First-principles data

At the HSE06 on r²SCAN geometries level, a Ga atom (bonded to 5 O; to 4 O without the defect; 3.55 Å from the defect) at an O vacancy holding one H (charge -1; as H on metal; the missing O was bonded to 3 In and 1 Zn; nearest metals Zn at 2.1 Å, In at 2.3 Å, In at 2.5 Å, In at 2.5 Å and In at 2.8 Å) in amorphous InGaZnO4 of low density (5.53 g/cm³) (remark: such values missed their lab check; a learned potential made the glass; it may ionize in a larger cell; metals trap two of the electrons, and in HSE06 such forms are almost never as stable as charge +1) shows a quadrupole coupling C_Q of ⁷¹Ga of -5.5 MHz. At the r²SCAN level, arsenic interstitial at the 30° Shockley partial in cubic silicon (Fd-3m) (Burgers vector 1/6⟨112⟩, line along ⟨110⟩, glide plane (111), core structure: glide set, with its core atoms paired along the line, one defect per 15.4 Å of line) shows a distance from As to its nearest atom (at the core, charge 0) of 2.29 Å, a Löwdin charge of As (at the core, charge 0) of -0.06 e, a Hirshfeld moment of As (at the core, charge 0) of 0.45 μB, a distance of its best site from the core's centre (charge 0) of 1.8 Å and an excess Voronoi volume of its best site in the clean core (charge 0) of 4.7 %. According to LC-ωPBE-D3(BJ)/SMD//B3LYP-D4, the aqueous cleavage of the Si-H bond of SiH(NH2)2-H (a cluster model of hydrogen-rich nitride or polysilazane) by F⁻ (3 further explicit waters, etchant at 1 mol/L, associative path) (remark: this method missed its lab check) has a Gibbs energy of the reactant complex relative to the separated reactants (25 °C) of 33.9 kJ/mol, a Gibbs energy of the first transition state relative to the separated reactants (Si-O forms and 2 H transfers, 25 °C) of 84.6 kJ/mol, a Gibbs energy of the first intermediate relative to the separated reactants (adduct, 25 °C) of 10.9 kJ/mol, a Gibbs energy of the second transition state relative to the separated reactants (Si-F forms, 25 °C) of 66.1 kJ/mol, a Gibbs energy of the second intermediate relative to the separated reactants (adduct, 25 °C) of 40.3 kJ/mol and a Gibbs energy of the third transition state relative to the separated reactants (Si-H breaks, 25 °C) of 87.2 kJ/mol. According to HSE, interstitial Ta in alpha-Al2O3 (R-3c) (net spin 1 μB at charge +4 and 0 μB at charge +3) (remark: the same atoms are lower as another defect; an unsure charge correction; one vibration describes it poorly; such values missed their lab check) has a Huang Rhys factor (charge +4, from the geometry of charge +3) of 34, an effective phonon energy (charge +4, along the +4/+3 configuration coordinate) of 35 meV, a Huang Rhys factor (charge +3, from the geometry of charge +4) of 44, an effective phonon energy (charge +3, along the +4/+3 configuration coordinate) of 52 meV, an emission width at 0 K (electron capture at charge +4) of 0.58 eV and an emission width at 0 K (hole capture at charge +3) of 0.60 eV. At the LAK on r²SCAN geometries level, a Zn atom (bonded to 4 O; 3.65 Å from the defect) at interstitial H (charge +1; as a hydroxyl; nearest metals Ga at 2.5 Å, Ga at 2.6 Å, Ga at 3.1 Å, Ga at 3.4 Å and Ga at 3.5 Å) in non-crystalline Ga-Zn oxide of metal composition Ga:Zn = 5:1 (remark: such values missed their lab check; a learned potential made the glass) shows a quadrupole coupling C_Q of ⁶⁷Zn of 31.4 MHz. According to r²SCAN, a Ga atom (bonded to 4 O; to 5 O without the defect; 3.10 Å from the defect) at interstitial H (charge -1; as a hydroxyl; nearest metals Ga at 2.4 Å, Ga at 2.7 Å, In at 2.8 Å, In at 3.0 Å and Ga at 3.1 Å) in amorphous InGaZnO_x (In/Ga/Zn molar ratio 1/4/1) (remark: not checked against measurements; a learned potential made the glass; metals trap two of the electrons, and in HSE06 such forms are almost never as stable as charge +1; without the cell's charged background, about 0.2 eV higher per unit of positive charge; with the core hole its sign may differ) has an initial-state Ga 1s binding-energy shift (relative to its element's mean in the defect-free film) of -0.30 eV and an initial-state Ga 1s binding-energy shift (relative to the same atom without the defect) of 0.04 eV. According to HSE06 on r²SCAN geometries, a Ga atom (neighbours O at 1.79, 1.83 and 1.84 Å; nearest metal Ga at 2.75 Å; 2.03 Å from the defect) at an O vacancy holding one H (charge 0; as H on metal; the missing O was bonded to 1 In and 2 Ga; nearest metals Ga at 2.0 Å, Ga at 2.3 Å, In at 2.4 Å, In at 2.7 Å and In at 3.5 Å) in amorphous In-Ga oxide (In:Ga = 1:1) (remark: not checked against measurements; a learned potential made the glass; this method's Ga and In couplings were 30 to 70% too small in two measured radicals; the isotropic part lacks core polarization; this form is never the stable one in HSE06) has an isotropic ⁶⁹Ga hyperfine coupling of 660 MHz, a principal ⁶⁹Ga hyperfine value (smallest in size) of 604 MHz, a principal ⁶⁹Ga hyperfine value (middle in size) of 611 MHz and a principal ⁶⁹Ga hyperfine value (largest in size) of 764 MHz. According to ωB97X-D3(BJ), the gas-phase reaction HfCp2Cl2 + HOSiH2OSiH2OH → Hf(OSiH2OSiH2OH)CpCl2 + CpH (second reactant: a molecular model of a pair of neighbouring silanols; surface modeled: silica) (remark: the new group bends back onto the metal, which a surface may not allow) has a Hf-O distance (new bond in the first product) of 1.97 Å, a Hf-O Mayer bond order (new bond in the first product) of 0.94, a H-O distance (new bond in the first product) of 0.97 Å, a H-O Mayer bond order (new bond in the first product) of 0.88 and a Hirshfeld charge on the Hf in the first product of 0.62 e. At the ωB97X-D3(BJ) level, the product complex of the gas-phase ligand exchange Ir(Me-amd)(CO)2 + Zn(C2H5)2 → Ir(C2H5)(CO)2 + Zn(Me-amd)(C2H5) (singlet; Me-amd: N,N'-dimethylacetamidinate) shows a Ir-N distance (bond that the reaction breaks) of 2.09 Å, a Ir-N Mayer bond order (bond that the reaction breaks) of 0.46, a Zn-C distance (bond that the reaction breaks) of 2.92 Å, a Zn-C Mayer bond order (bond that the reaction breaks) of 0.10, a Ir-C distance (bond that the reaction forms) of 2.13 Å and a Ir-C Mayer bond order (bond that the reaction forms) of 0.79. At the r²SCAN+rVV10 level, a CuInP2S6-type monolayer of AgLaP2S6 (in a form with no polar shift, on its own relaxed lattice) (remark: not checked against measurements) shows an energy relative to the polar form of 105.24 meV per 10-atom cell. According to RPBE, a nitrogen interstitial complexed with a zirconium-site vacancy in orthorhombic ZrAl (Cmcm) (remark: not checked against measurements; only metastable, as the same atoms are lower as a pair) has a formation energy relative to that of N's most stable site (extreme Zr-rich limit, where a native defect costs no energy) of 3.51 eV, a formation energy relative to that of N's most stable site (extreme Al-rich limit, where a native defect costs no energy) of 2.33 eV and a formation energy relative to that of N's most stable site (chemical potentials midway between their two extremes) of 2.92 eV. At the transition-state theory on r²SCAN+rVV10 level, a single Mo adatom at an A step (with a square microfacet) of Os(0001) (remark: this method missed its lab check on barriers) shows a rate per path of hopping along the step's foot (25 °C) of 1.1e-12 s⁻¹, a rate per path of hopping along the step's foot (100 °C) of 1e-07 s⁻¹, a rate per path of hopping along the step's foot (250 °C) of 0.047 s⁻¹ and a rate per path of hopping along the step's foot (400 °C) of 65 s⁻¹. According to harmonic transition-state theory on RPBE//rev-vdW-DF2, the reaction Sc(Me-amd)Cp2* + H* → Sc(Me-amd)(Cp)* + CpH* on Sc/Si-terminated ScSi(010) (axes c < a < b) (Me-amd: N,N'-dimethylacetamidinate) (remark: the path may rise further; only an estimate, as no saddle converged) has a log10 of the backward rate constant in s⁻¹ (300 °C, per site at unit coverages) of -7.7. At the r²SCAN+rVV10 level, tetragonal (P42/nmc) ZrO2 with La on 12.5% of the cation sites and W on 6.25% of the cation sites (stress-free, one quasi-random Zr26La4W2O64 cell) (remark: the tetragonal cell is distorted, and is tetragonal only on average) shows a density of 6.352 g/cm³. According to HSE06 (relaxed in HSE06), F on O's site in amorphous In-Zn oxide (In:Zn = 1:1) (at an O site originally bonded to Zn at 1.97 Å, Zn at 1.98 Å, Zn at 2.02 Å, In at 2.21 Å) (remark: a learned potential made the glass; not checked against measurements; one site in one model) has a Fermi level, counted upwards from the conduction band minimum, at which the ion takes two electrons and parts into a neutral O vacancy and a distant ion (charge +1) of 1.22 eV. According to r²SCAN+rVV10, 5-atom Co cluster supported on α-cristobalite SiO₂(101) with a single-silanol density of 4.9 nm⁻² (lowest in energy among the heaped or upright isomers) has a shortest Co-Co distance within the cluster of 2.26 Å, a shortest distance to a surface O atom of 2.03 Å, a net Bader charge on the cluster of 0.13 e, a net Hirshfeld spin moment on the cluster of 11.0 μB and an adhesion energy against the free cluster frozen in this shape (positive if bound) of 1.58 eV.